DFT results

* initially bare TiN(100), then modified (N replaced by 3 F: 1.4 per nm²), recoil ejection of Ti from the surface, kick along the outward normal to the Ti atom, which has 4 Ti-N and 1 Ti-F bonds to the surface and lies 2.04 Å below the highest atom, 0.71 nm² cell at 0 K: r2SCAN molecular dynamics (remark: not checked against measurements; the free atom's calculated spin isn't the real one's) threshold recoil energy 8.99 eV, ratio of the threshold recoil energy to the frozen-atom removal energy 1.07
* (111) surface of aluminum, initially bare, with 14.5 chlorine atoms added per square nanometer, recoil ejection of Al2Cl6 from the surface, kick along the outward normal to the group Al2Cl6 as a whole, which has 1 Al-Cl bond to the surface and whose Al lies 1.21 Å below the highest atom, 0.83 nm² cell at 0 K: r2SCAN molecular dynamics (remark: this method missed its lab check on differences between elements' cohesive energies; may be off, as the trajectory didn't conserve energy well; the fragment may still share charge with the slab where its flight was stopped; the threshold for a recoil of one of its atoms alone could be quite different) threshold recoil energy (at which the Al leaves as Al2Cl7) 4.53 eV